Calculated properties

Compound; Space group; Case; Method; Bond angle C-H-Al [degrees]
alpha-aluminum oxide; R-3c; H interstitial defect next to C incorporated on the O sublattice, charge +3, C1 symmetry, atom: the defect's H, with 1 C and 1 Al as neighbours; r2SCAN; 110